Task: estimate the r2SCAN+rVV10 result for an atomically thin sheet of NiS₆F₂ (C2/m) (N = 2 layers) (remark: not the ground state).
Answer: maximum site-projected spin moment 1.636 Bohr magnetons

Q: What does r2SCAN give for Na3PuO4 (Fmmm)?
A: The maximum site-projected spin moment is 3.432 Bohr magnetons.

Q: What does r2SCAN give for a substitutional Mn impurity at the Cr site in CrNi₆Sn (P4/mmm) (1-in-4 replacement)?
A: The maximum site-projected spin moment is 3.707 Bohr magnetons.

Task: estimate the HSE06 result for the (100) face of Np₂Rh₂In (P4/mbm) (film 3.7 angstroms in thickness) (remark: doubtful: differences from other cells or methods may come from unequal k-meshes, smearings or other settings).
Answer: maximum site-projected spin moment 3.616 Bohr magnetons

Q: What does r2SCAN give for the (11-20) surface of KMnVF6 (P312) (8.2 Å film)?
A: The maximum site-projected spin moment is 4.414 Bohr magnetons.

Q: What does PBEsol give for NiC4N2H8O4 (C2/m)?
A: The maximum site-projected spin moment is 1.577 Bohr magnetons.

Q: What does PBEsol give for a substitutional La impurity at the U site (18-fold site) in U₂Ni₁₂P₇ (P6̄) (1-in-4 replacement)?
A: The maximum site-projected spin moment is 1.606 Bohr magnetons.

Q: What does HSE06 give for a (110) thin film of ZrCu₂In (ca. 9 Å thick, outermost copper exchanged for cobalt) (remark: doubtful)?
A: The maximum site-projected spin moment is 1.839 Bohr magnetons.